[DFT (r2SCAN)] cubic Y3LuNi4Sb4 (space group P-43m, cubic): electron effective mass = 0.74 m_0
[PBE+D3(BJ)] monoclinic ordered InSe0.75S0.25 (space group Cm, monoclinic), isolated sheet, 2L: electron effective mass = 0.17 m_0
[PW91] Na2BiNbO6 (space group Fm-3m): electron effective mass = 0.26 m_0
[DFT (PBEsol)] Hf3S5Se (space group R3), sheet, 1 layer: electron effective mass = 0.41 m_0
[RPBE+D3] monoclinic ordered BiSbS1.5TeSe0.5 (space group Cm, monoclinic), isolated sheet, 1L nanosheet: electron effective mass = 0.17 m_0
[PBE+D3(BJ)] Hf3S4Se2 (space group Cm) (remark: doubtful): electron effective mass = 0.52 m_0
[DFT (r2SCAN)] monoclinic Mg8S3O5 (space group C2, monoclinic): electron effective mass = 0.36 m_0
[MS2] Mg5Zn2Se7 (space group Immm): electron effective mass = 0.39 m_0